Simulation summary

harmonic transition-state theory on optB88-vdW//rev-vdW-DF2 predicts that the reaction OH* → H* + O* on Rh(100) (remark: the same calculation in rev-vdW-DF2 missed its lab check on barriers) has a base-10 logarithm of the forward reaction rate constant in s⁻¹ at 200 °C of 5.0, a base-10 logarithm of the forward reaction rate constant in s⁻¹ at 300 °C of 6.4, a base-10 logarithm of the forward reaction rate constant in s⁻¹ at 400 °C of 7.4 and a 300 °C reverse rate constant per site at unit coverages, log10(k/s⁻¹) of 5.5.

harmonic transition-state theory on r2SCAN+rVV10//rev-vdW-DF2 gives the splitting of surface-bound CH3CH2OH into surface-bound CH3CHOH and H on the iridium (111) surface already carrying 1.9 cyclopentadienyl ligands per square nanometer (1.61 nm² surface supercell) (remark: the same calculation in rev-vdW-DF2 missed its lab check on clean surfaces' barriers; the layer has a lower arrangement that the search missed) a base-10 logarithm of the forward reaction rate constant in s⁻¹ at 200 °C of 6.6, a base-10 logarithm of the forward reaction rate constant in s⁻¹ at 300 °C of 7.7, a base-10 logarithm of the forward reaction rate constant in s⁻¹ at 400 °C of 8.5 and a 300 °C reverse rate constant per site at unit coverages, log10(k/s⁻¹) of 4.8.

harmonic transition-state theory on RPBE//rev-vdW-DF2 gives the reaction Mo(CH2CHCH2)Cp(CO)2* + O* → Mo(CH2CHCH2)Cp(CO)* + CO2* on Mo(321) (remark: an adsorbate's ring lies on the surface, and has nearly left its metal; the barrier may be too low, as DFT didn't follow the whole path) a common logarithm of the rate constant of the forward reaction in s⁻¹ per site, at 200 °C and unit coverages of -11.3, a common logarithm of the rate constant of the forward reaction in s⁻¹ per site, at 300 °C and unit coverages of -7.0, a common logarithm of the rate constant of the forward reaction in s⁻¹ per site, at 400 °C and unit coverages of -4.0 and a 300 °C reverse rate constant per site at unit coverages, log10(k/s⁻¹) of -5.9.

harmonic transition-state theory on r2SCAN+rVV10//rev-vdW-DF2 gives RuCl2(CO)3* → RuCl2(CO)2* + CO* on Ru(0001) precovered with 11.8 Si atoms/nm² (1.02 nm² surface supercell) (remark: the same calculation in rev-vdW-DF2 missed its lab check on clean surfaces' barriers; the surface itself rearranges; an adsorbed state may be short-lived; it may split as it lands; the layer has a lower arrangement that the search missed; the barrier may be too high, as the path starts above the reactants' lowest state; the layer rearranges into a lower form than its reference; may be too fast, as any rise to the separated fragments isn't counted) a base-10 logarithm of the forward reaction rate constant in s⁻¹ at 200 °C of 1.0, a base-10 logarithm of the forward reaction rate constant in s⁻¹ at 300 °C of 3.1 and a base-10 logarithm of the forward reaction rate constant in s⁻¹ at 400 °C of 4.6.

harmonic transition-state theory on RPBE//rev-vdW-DF2 predicts that the elementary step *CHCHNH → *CHCHN + *H on the Ni/Si-terminated (010) facet of NiSi in the cell setting with b < a < c has a base-10 logarithm of the forward reaction rate constant in s⁻¹ at 200 °C of 1.6, a base-10 logarithm of the forward reaction rate constant in s⁻¹ at 300 °C of 3.6, a base-10 logarithm of the forward reaction rate constant in s⁻¹ at 400 °C of 5.0 and a 300 °C reverse rate constant per site at unit coverages, log10(k/s⁻¹) of 6.0.